Relaxed structures from a DFT study of a Si vacancy near the interface of SiO2 on 4H-SiC(1-100)

They can include metastable forms and reference structures, such as a clean host or a free molecule. Learned potentials proposed many of the starting structures, and made any amorphous part.

A periodic cell (C160H8O138Si223, charge +2), relaxed in HSE06:
529
Lattice="12.3112 10.0772 0 -12.3112 10.0772 0 -0.1149 0.7693 25.09" pbc="T T T"
Si -4.704 5.184 0.193
Si 4.514 5.29 0.173
C -4.562 7.099 0.218
C 7.756 7.064 0.215
C -7.709 7.211 0.176
C 1.476 7.194 0.247
C 4.597 7.192 0.158
H 3.033 10.019 0.186
H -9.238 10.067 0.213
Si -4.696 15.24 0.198
Si 4.518 15.369 0.189
Si 1.451 5.311 0.305
Si 1.476 15.384 0.334
C 1.492 17.279 0.261
Si -1.584 5.161 0.357
C -1.584 7.053 0.38
Si -1.577 15.219 0.381
C -1.578 17.111 0.386
Si -0.05 2.66 1.147
Si 2.963 2.831 1.135
C -3.174 4.551 1.137
Si -9.25 7.788 1.146
Si -6.162 7.789 1.08
Si 3.049 7.761 1.131
Si 6.155 7.755 1.067
Si 3.02 12.872 1.132
C -6.254 14.662 1.071
C 6.066 14.663 1.066
Si -3.143 2.701 1.233
C -0.028 4.546 1.176
C 3.01 4.697 1.185
Si -3.11 7.767 1.218
Si -0.044 7.772 1.192
Si 9.205 7.752 1.215
C -0.093 9.649 1.209
C 3.036 9.627 1.212
C 6.162 9.641 1.18
C 9.186 9.648 1.197
C -9.259 9.671 1.237
C -6.178 9.687 1.233
C -3.144 9.666 1.219
Si -0.027 12.735 1.176
Si 6.088 12.772 1.151
C -3.182 14.618 1.169
C -0.019 14.621 1.196
C 3.029 14.769 1.205
Si -0.036 17.842 1.194
C -0.083 19.723 1.204
Si -6.269 12.816 1.27
Si -3.155 12.785 1.298
C 1.499 2.102 2.023
Si -10.83 10.283 2.043
Si 1.492 10.277 2.049
Si 4.588 10.278 2.031
C 1.521 12.17 2.04
C 4.543 12.18 2.013
C -1.58 2.085 2.074
Si -7.741 10.331 2.107
Si -4.662 10.268 2.13
Si -1.597 10.268 2.118
Si 7.659 10.262 2.101
Si 10.714 10.265 2.102
C -1.585 12.162 2.1
C 7.625 12.162 2.077
C -4.739 12.162 2.18
C -7.828 12.303 2.271
Si -6.203 5.217 2.884
Si -3.14 5.212 2.921
Si -0.054 5.215 2.944
Si 6.076 5.16 2.881
Si 2.99 5.252 2.933
C -6.157 7.127 2.874
C -0.029 7.108 2.949
C 3.058 7.124 2.929
C 6.126 7.069 2.876
Si -3.141 15.282 2.939
C 3.066 17.244 2.937
C -3.101 7.113 2.965
Si -0.028 15.287 2.962
Si 3.048 15.341 2.962
C -3.113 17.175 2.969
C -0.021 17.191 2.957
C -8.15 12.966 3.594
Si -1.572 2.707 3.83
Si 1.481 2.743 3.774
C 4.517 4.355 3.787
C -4.67 4.595 3.809
C -1.591 4.593 3.819
C 1.488 4.609 3.84
Si -4.64 7.717 3.833
Si 1.508 7.748 3.833
Si 4.602 7.746 3.789
Si 7.654 7.722 3.824
Si -7.69 7.751 3.805
C 1.504 9.633 3.825
C 4.595 9.631 3.81
C -10.793 9.667 3.825
Si 1.519 12.79 3.821
Si 4.571 12.788 3.803
Si 7.651 12.781 3.833
C -4.704 14.64 3.841
C -1.59 14.67 3.832
C 4.585 14.684 3.815
Si -1.564 17.809 3.848
Si 1.52 17.841 3.835
Si -1.56 7.733 3.85
C -4.618 9.632 3.881
C -1.567 9.621 3.869
C 7.664 9.611 3.852
C 10.74 9.623 3.857
C -7.677 9.687 3.854
Si -4.626 12.768 3.927
Si -1.555 12.787 3.852
C 1.512 14.683 3.851
C -9.103 12.284 4.545
Si -0.027 0.185 4.724
C -0.008 2.084 4.704
Si -9.236 10.311 4.671
Si -0.019 10.262 4.732
Si 3.051 10.259 4.702
Si 6.123 10.259 4.711
Si 9.203 10.253 4.736
C -0.022 12.16 4.719
C 3.046 12.157 4.702
C 6.113 12.154 4.692
C 9.206 12.153 4.715
Si -6.135 10.181 4.759
Si -3.074 10.249 4.768
C -3.087 12.144 4.76
C 4.6 7.07 5.549
Si -4.649 5.217 5.593
Si -1.578 5.224 5.599
Si 1.491 5.235 5.62
Si 4.564 5.162 5.57
C -7.703 7.133 5.582
C -4.634 7.114 5.602
C -1.56 7.113 5.616
C 1.51 7.119 5.609
C 7.673 7.109 5.597
Si -4.642 15.308 5.603
Si -1.566 15.307 5.609
Si 1.511 15.31 5.623
Si 4.592 15.303 5.591
C -1.56 17.194 5.616
C 1.518 17.21 5.61
Si 3.079 2.743 6.415
C -6.187 14.633 6.428
Si -0.028 2.712 6.476
C -3.104 4.591 6.482
C -0.044 4.597 6.494
C 3.043 4.604 6.493
Si -6.165 7.724 6.486
Si -3.091 7.733 6.506
Si -0.028 7.742 6.511
Si 3.063 7.726 6.478
Si 6.132 7.728 6.466
Si -9.249 7.757 6.476
C -6.156 9.639 6.51
C -3.078 9.622 6.522
C -0.02 9.629 6.502
C 3.056 9.617 6.474
C 6.129 9.617 6.475
C 9.216 9.629 6.501
C -9.254 9.67 6.452
Si -6.106 12.764 6.472
Si -3.06 12.786 6.523
Si -0.017 12.786 6.493
Si 3.05 12.782 6.473
Si 6.127 12.777 6.46
Si 9.213 12.778 6.49
C -3.1 14.67 6.489
C -0.036 14.676 6.502
C 3.057 14.677 6.495
C 6.123 14.668 6.466
Si -3.098 17.821 6.497
Si -0.027 17.823 6.508
C -0.024 19.712 6.492
C -7.685 12.149 7.247
C 1.535 2.086 7.297
C 4.593 12.15 7.323
C 7.667 12.151 7.346
C -1.549 2.087 7.383
Si -10.798 10.27 7.362
Si -7.718 10.258 7.352
Si -4.602 10.25 7.4
Si -1.539 10.263 7.413
Si 1.519 10.257 7.379
Si 4.593 10.254 7.353
Si 7.671 10.256 7.368
Si 10.754 10.265 7.393
C -4.606 12.141 7.361
C -1.536 12.163 7.41
C 1.51 12.153 7.358
C -6.158 7.117 8.248
C 6.146 7.101 8.229
Si -6.187 15.289 8.229
Si 6.127 15.296 8.237
Si -3.098 5.223 8.265
Si -0.05 5.226 8.282
Si 3.053 5.227 8.283
C -3.092 7.116 8.273
C -0.033 7.117 8.288
C 3.066 7.114 8.262
Si -3.092 15.308 8.269
Si -0.043 15.305 8.287
Si 3.058 15.304 8.281
C -3.095 17.197 8.266
C -0.033 17.198 8.285
C 3.068 17.207 8.259
Si -7.697 12.784 9.05
Si 1.505 2.7 9.093
C -4.651 4.592 9.091
C 1.494 4.586 9.135
C 4.612 4.587 9.144
Si -7.684 7.731 9.141
Si 4.626 7.728 9.136
Si 7.678 7.744 9.145
C -10.802 9.635 9.136
C -7.706 9.619 9.107
C 4.602 9.61 9.113
C 7.683 9.628 9.134
Si -4.631 12.786 9.134
Si 1.497 12.774 9.129
Si 4.598 12.78 9.077
Si 7.668 12.781 9.116
C -4.651 14.668 9.083
C 1.496 14.667 9.145
Si 1.518 17.823 9.148
Si -1.552 2.711 9.175
C -1.579 4.602 9.205
Si -4.625 7.741 9.16
Si -1.573 7.745 9.192
Si 1.518 7.743 9.153
C -4.616 9.627 9.153
C -1.542 9.635 9.182
C 1.509 9.627 9.153
C 10.762 9.637 9.166
Si -1.542 12.791 9.198
C -1.577 14.682 9.212
C 4.611 14.673 9.161
Si -1.576 17.826 9.184
C -9.239 12.122 9.867
C -6.193 12.144 9.932
C 3.061 12.121 9.907
C 6.115 12.145 9.948
Si -9.245 10.225 9.995
Si 3.069 10.224 10.008
Si -6.173 10.261 9.987
Si 6.133 10.262 9.986
Si 9.221 10.271 10.038
C -3.102 12.154 10.018
C 9.204 12.154 10.005
C 0.003 2.096 10.073
Si -3.079 10.271 10.056
Si -0.01 10.269 10.092
C -0.002 12.174 10.11
Si -0.016 20.347 10.072
Si -4.659 5.23 10.841
Si -4.66 15.313 10.836
Si 1.484 5.232 10.909
C -7.64 7.114 10.92
C -4.624 7.13 10.934
C 1.523 7.122 10.923
C 4.672 7.109 10.915
C 7.684 7.132 10.923
Si 1.486 15.312 10.916
C 1.523 17.204 10.92
Si 4.653 5.218 10.968
Si -1.59 5.254 11.017
C -1.596 7.147 10.992
Si -1.589 15.335 11.021
Si 4.653 15.296 10.976
C -1.597 17.228 10.986
Si -9.264 12.774 11.579
Si 3.043 12.776 11.606
C 3.04 4.583 11.717
C -6.167 9.678 11.746
C 6.143 9.678 11.747
Si -6.24 12.752 11.694
Si 6.073 12.751 11.703
C 3.038 14.665 11.732
C -3.187 4.561 11.774
Si 3.116 7.694 11.764
Si -6.13 7.804 11.826
Si -0.024 7.758 11.808
Si 6.18 7.805 11.821
C -9.23 9.568 11.771
C 3.082 9.566 11.785
C -3.081 9.695 11.836
C 9.227 9.696 11.823
Si -3.093 12.763 11.793
Si 9.216 12.76 11.78
C -6.102 14.623 11.832
C -3.189 14.641 11.773
C 6.212 14.624 11.843
Si -0.026 17.839 11.801
Si 3.115 17.772 11.763
Si -0.001 2.749 11.898
C -0.039 4.644 11.914
Si -3.133 7.817 11.876
C -0.01 9.623 11.883
Si -0.004 12.83 11.927
C -0.041 14.727 11.924
Si -3.135 17.898 11.866
C -0.012 19.703 11.866
C 1.625 2.046 12.618
Si -7.715 10.278 12.632
Si 4.599 10.279 12.642
C 1.623 12.127 12.648
C -7.791 12.166 12.56
C -4.704 12.198 12.617
C 4.521 12.168 12.58
C 7.611 12.198 12.619
C -1.563 2.085 12.687
Si -10.734 10.218 12.673
Si 1.579 10.22 12.688
Si -4.658 10.332 12.661
Si 7.654 10.332 12.657
C -1.569 12.165 12.709
Si -1.54 10.292 12.795
Si 10.769 10.292 12.779
O -3.613 4.942 13.124
O -3.622 15.021 13.121
O 3.29 6.916 13.209
O 3.286 17.002 13.213
O -0.07 7.092 13.302
O -0.071 17.18 13.298
Si 2.992 5.329 13.428
O 6.388 7.505 13.445
Si 2.991 15.413 13.439
O -5.925 7.509 13.45
O -3.342 7.568 13.501
Si -5.161 14.524 13.504
Si 7.159 14.521 13.51
O -3.342 17.644 13.491
Si 0.084 5.498 13.611
Si 0.083 15.587 13.615
H -1.621 2.481 13.71
H -1.636 12.554 13.734
O -5.006 12.911 13.85
O 2.129 2.528 13.894
O 2.13 12.605 13.924
O 7.323 12.909 13.856
H -7.678 9.83 14.037
H 4.642 9.825 14.046
Si -8.544 12.853 14.098
Si 3.769 12.857 14.117
O 1.57 5.24 14.17
O -10.569 9.709 14.199
O -4.704 9.73 14.172
O 1.742 9.713 14.214
O 7.612 9.728 14.168
O 1.567 15.328 14.179
O 4.008 4.398 14.292
Si -4.656 8.104 14.33
Si 7.657 8.102 14.323
O 4.005 14.482 14.307
O -1.484 9.834 14.363
O 10.825 9.836 14.35
O -5.679 5.118 14.839
O -0.914 5.082 14.804
O -5.686 15.199 14.833
O -0.918 15.174 14.807
O -8.12 12.164 15.465
O 4.201 12.165 15.481
O 2.798 7.742 15.739
Si 1.77 9.003 15.664
O 2.791 17.817 15.744
Si 1.767 19.08 15.653
O -4.657 7.835 15.92
O 7.653 7.835 15.915
Si -1.12 9.421 15.895
O 0.238 18.615 15.942
Si -1.124 19.5 15.883
O 0.242 8.536 15.955
Si -0.966 4.684 16.374
Si -0.963 14.765 16.374
Si -6.201 15.239 16.364
Si 6.11 15.241 16.367
O -1.288 3.102 16.46
O -7.235 6.41 16.45
O 5.078 6.409 16.454
O -1.28 13.18 16.451
O -2.353 8.686 16.601
O -2.358 18.768 16.593
O -10.018 10.105 16.727
O 2.297 10.1 16.744
Si -8.322 7.526 16.831
Si 3.99 7.526 16.829
O -0.795 10.704 16.798
O 11.515 10.704 16.786
Si -8.107 12.915 16.902
Si 4.209 12.916 16.917
O -6.82 13.862 16.936
O 5.495 13.866 16.949
O 2.96 3.85 17.097
O 0.461 4.928 17.138
O -2.172 5.456 17.099
O -7.683 9.024 17.082
O 4.632 9.021 17.088
O 2.965 13.927 17.108
O 0.465 15.007 17.134
O -2.169 15.529 17.106
O -4.874 5.274 17.227
Si -3.804 8.362 17.235
Si 8.504 8.364 17.23
O -4.87 15.342 17.221
Si -0.613 2.037 17.472
Si -0.61 12.119 17.471
O 0.935 2.425 17.719
Si 3.604 10.149 17.712
Si -8.714 10.151 17.701
O 0.937 12.505 17.721
Si 1.539 3.922 17.839
Si 1.54 14.003 17.842
O -8.116 11.644 17.908
O 4.2 11.643 17.921
Si -3.513 5.539 18
O -4.532 9.645 17.961
O 7.777 9.645 17.964
Si -3.514 15.616 17.999
O 3.255 7.109 18.216
O 3.268 17.189 18.226
O -3.64 7.146 18.328
O -3.645 17.223 18.322
O -1.277 2.135 18.933
O -1.278 12.229 18.93
O -3.448 4.377 19.147
O -9.124 9.609 19.172
O 3.201 9.602 19.184
O -3.453 14.461 19.154
O 1.811 4.327 19.379
O 1.806 14.416 19.38
Si -4.306 10.218 19.495
Si 7.997 10.217 19.5
Si -8.988 8.037 19.555
Si 3.329 8.025 19.55
O -2.738 9.799 19.64
O 9.564 9.8 19.65
O -4.434 11.877 19.781
O 7.87 11.877 19.788
O -7.525 7.799 20.188
O 4.8 7.767 20.159
Si -3.77 13.341 20.311
Si 8.538 13.344 20.312
O -0.63 8.179 20.378
O -0.635 18.258 20.376
Si -1.048 2.175 20.533
O 2.072 7.64 20.463
O -5.317 9.337 20.465
O 6.988 9.325 20.467
Si -1.043 12.261 20.529
O 2.062 17.727 20.46
Si -1.653 9.398 20.759
Si -1.662 19.469 20.766
Si 1.199 4.341 20.87
Si 1.196 14.433 20.872
O 0.181 3.098 21.02
O 0.183 13.184 21.021
O -2.423 2.815 21.088
O 0.406 5.75 21.063
Si 0.609 7.359 21.071
Si -6.219 8.102 21.077
Si 6.091 8.08 21.068
O -0.796 10.745 21.058
O 11.504 10.74 21.071
O -2.42 12.892 21.09
O 0.393 15.836 21.06
Si 0.602 17.443 21.073
O -5.401 6.71 21.267
O 6.918 6.693 21.271
O -4.545 14.266 21.443
O 7.773 14.287 21.437
O 2.423 4.13 21.96
O -2.642 9.006 21.972
O 9.663 8.979 21.973
O 2.418 14.242 21.958
Si -4.532 5.67 22.167
Si -4.531 15.727 22.173
O -3.098 6.456 22.379
O -3.093 16.501 22.384
O -6.811 8.413 22.548
O 5.465 8.366 22.529
O 0.627 7.892 22.588
O 0.622 17.979 22.59
Si -2.952 7.92 23.086
O -9.381 8.977 23.141
Si -2.953 17.968 23.087
O 2.914 9.007 23.151
Si 2.736 4.504 23.495
Si 2.727 14.604 23.5
Si 4.458 8.948 23.617
Si -7.846 8.953 23.632
O -5.018 5.492 23.723
Si 1.382 8.811 23.651
O -11.548 10.31 23.706
O 0.713 10.309 23.699
O -5.016 15.537 23.732
Si 1.4 18.876 23.655
O 4.081 5.415 23.768
O -7.395 10.525 23.81
O 4.954 10.505 23.766
O 4.075 15.517 23.774
O 1.449 5.405 23.921
O 7.988 8.239 23.939
O -4.312 8.283 23.948
O 10.482 10.944 23.915
O -4.739 11.036 23.933
O -1.874 10.987 23.939
O 7.637 10.974 23.885
O 1.445 15.512 23.931
H -1.639 5.517 24.037
O -1.675 8.138 24.071
H -1.662 15.557 24.065
O -1.68 18.186 24.075
Si -0.34 1.039 24.571
O 2.875 3.268 24.605
Si -0.369 11.128 24.582
Si -6.205 11.224 24.635
Si 6.165 11.193 24.575
Si 9.059 11.282 24.618
O 2.847 13.36 24.581
Si -3.296 11.305 24.65
O -0.104 2.659 24.77
O -0.124 12.743 24.791
O 5.955 12.799 24.771
O 9.072 12.902 24.829
O -6.503 12.809 24.92
O -3.324 12.92 24.897
